DFT results

HSE06+D3(BJ) predicts that a neutral Se vacancy (site 1 of 2) in Sn$_3$TiS$_6$Se$_2$ (No. 156) (36 atoms per supercell, pure elements as reference) (remark: doubtful: it includes the strain energy of another functional's geometry) has a defect formation enthalpy ΔH$_f$ of 1.72 eV.

LDA gives a neutral Ga vacancy (next to 2 N) in Ga$_5$NAs$_4$ (No. 44) (30 atoms per supercell, pure elements as reference) (remark: doubtful: it includes the strain energy of another functional's geometry) a defect formation enthalpy ΔH$_f$ of 2.44 eV.

r2SCAN predicts that a neutral Sb vacancy in silver tin antimonide (Ag$_6$SnSb) (No. 123) (32 atoms per supercell, pure elements as reference) has a defect formation enthalpy ΔH$_f$ of 0.89 eV.

r2SCAN predicts that a neutral P vacancy in skutterudite RhP$_3$ (Rh-rich environment, 32 atoms per supercell) has a defect formation enthalpy ΔH$_f$ of 2.63 eV.

optB88-vdW predicts that a neutral Cs vacancy in cubic perovskite CdCsCl$_3$ (40 atoms per supercell, pure elements as reference) has a defect formation enthalpy ΔH$_f$ of 6.81 eV.

OFR2 predicts that a neutral Zr vacancy (site 1 of 5) in Zr$_5$Hf$_2$C$_3$N$_4$ (No. 8) (42 atoms per supercell, pure elements as reference) (remark: doubtful: it includes the strain energy of another functional's geometry) has a defect formation enthalpy ΔH$_f$ of 7.84 eV.

r2SCAN predicts that a neutral Ag vacancy (next to 5 Ag, 1 Ru and 8 Sc) in intermetallic Sc$_4$RuAg$_3$ (No. 123) (32 atoms per supercell, pure elements as reference) has a defect formation enthalpy ΔH$_f$ of 1.47 eV.

PBEsol predicts that a neutral As vacancy (site 2 of 2) in Al$_4$GaP$_2$As$_3$ (No. 119) (50 atoms per supercell, pure elements as reference) has a defect formation enthalpy ΔH$_f$ of 3.70 eV.

r2SCAN predicts that a neutral N vacancy in Hf6NS (P-31c) (32-atom cell, from the pure elements) (remark: doubtful) has a defect formation enthalpy ΔH$_f$ of 3.94 eV.

MACE-MPA-0 (machine-learned potential) gives a neutral P vacancy (site 1 of 6) in indium gallium phosphide (In$_2$GaP$_3$) (No. 8) (36 atoms per supercell, pure elements as reference) a defect formation enthalpy ΔH$_f$ of 2.39 eV.

optB88-vdW predicts that a neutral Cd-on-Te antisite defect (next to 4 Cd) in Zn$_3$Cd$_5$Se$_6$Te$_2$ (No. 160) (48 atoms per supercell, pure elements as reference) (remark: doubtful: it includes the strain energy of another functional's geometry) has a defect formation enthalpy ΔH$_f$ of 1.82 eV.

HSE06 gives neutral Cu_i in beryllium mercury zinc telluride (BeHgZn2Te4) (I-4) (32-atom cell, from the pure elements) (remark: doubtful: it includes the strain energy of another functional's geometry) a defect formation enthalpy ΔH$_f$ of 2.15 eV.

r2SCAN gives a neutral F interstitial defect in Si$_9$C (No. 82) (Si-rich environment, 30 atoms per supercell) a defect formation enthalpy ΔH$_f$ of -1.57 eV.

LDA predicts that a neutral C vacancy in titanium tantalum carbide (TiTaC) (No. 156) (27 atoms per supercell, pure elements as reference) (remark: doubtful: it includes the strain energy of another functional's geometry) has a defect formation enthalpy ΔH$_f$ of 2.55 eV.

PET-OMAD-S (machine-learned potential) gives a neutral Ta vacancy (14-fold site) in intermetallic Ta$_3$W$_4$ (No. 139) (Ta-rich environment, 35 atoms per supercell) a defect formation enthalpy ΔH$_f$ of 3.94 eV.

vdW-DF-cx predicts that a neutral Sr vacancy in intermetallic BaSrMg$_4$ (No. 216) (24 atoms per supercell, pure elements as reference) (remark: doubtful: it includes the strain energy of another functional's geometry) has a defect formation enthalpy ΔH$_f$ of 2.26 eV.